Simulation summary

interstitial O near the Al$_{2}$O$_{3}$/GaN(0001) interface, 0.0 Å into the GaN from interface 2, the N face, (000-1), of GaN against Al2O3, bonded to 3 Ga at charge +2, bonded to 3 Al at charge -2 by HSE06 (remark: one site in one model; this method missed its lab check) => isotropic N-14 hyperfine coupling constant of the atom with the largest spin density, charge state -1 37.8 MHz
substitutional nitrogen (N_O) with additional hydrogen near the a-Al$_{2}$O$_{3}$/a-InGaZn$_{4}$O$_{7}$ heterointerface, z = 2.2 Å into amorphous InGaZn$_{4}$O$_{7}$, with z = 0 at interface 1 by HSE06 (remark: one site in one model; the passivant doesn't stay bonded at the defect; this method missed its lab check) => isotropic N-14 hyperfine coupling constant of the atom with the largest spin density, charge state +3 35.5 MHz
an Al vacancy near the interface of pseudomorphic Al0.25Ga0.75N on GaN(0001), 4.2 Å into the Al0.25Ga0.75N from interface 1, the Ga face, (0001), of GaN against Al0.25Ga0.75N, at a site bonded to 4 N by HSE06 (remark: one site in one model; this method missed its lab check) => isotropic N-14 hyperfine coupling constant of the atom with the largest spin density, charge state 0 12.8 MHz
sulfur-vacancy–nitrogen complex near the interface of amorphous-SiO$_{2}$-capped monolayer MoS$_{2}$, d = 1.5 Å from interface 1 into ML MoS$_{2}$ by HSE06+D3(BJ) (remark: one site in one model; this method missed its lab check) => isotropic N-14 hyperfine coupling constant of the atom with the largest spin density, charge state 0 37.1 MHz
Ga-on-Si substitution near the Si$_{3}$N$_{4}$/polar Al$_{0.25}$Ga$_{0.75}$N interfaces, 5.0 Å into the amorphous Si3N4 from interface 2, the N face, (000-1), of Al0.25Ga0.75N against Si3N4, at a site bonded to 4 N by HSE06 (remark: one site in one model; this method missed its lab check) => isotropic N-14 hyperfine coupling constant of the atom with the largest spin density, charge state 0 21.4 MHz